BEEF-vdW on rev-vdW-DF2 geometries predicts that an ordered monolayer of the sulfonic acid C10H5F17O3S (R-SO3H → RSO3* + ½ H2, R = 1H,1H,2H,2H-perfluorodecyl) on clean Ag(111) (remark: this kind of calculation missed its lab check) has a surface coverage that minimizes the energy per molecule (out of 2.32, 2.78 and 3.47) of 3.47 molecules/nm².

optB88-vdW on rev-vdW-DF2 geometries gives an ordered monolayer of the carboxylic acid C12H24O2 (R-COOH → RCOO* + ½ H2, R = undecyl) on clean Ir(111) (remark: this kind of calculation missed its lab check) a surface coverage that minimizes the energy per molecule (out of 3.93, 4.49 and 5.24) of 4.49 molecules/nm².

optB88-vdW on rev-vdW-DF2 geometries predicts that an ordered monolayer of the amine C6H7N (R-NH2 → RNH2*, R = phenyl) on clean (101̄0) facet of GaN (remark: this kind of calculation missed its lab check; at one density or more, protons moved, so the layer isn't quite the equation's product) has a surface coverage that minimizes the energy per molecule (out of 2.43, 3.04 and 4.06) of 3.04 molecules/nm².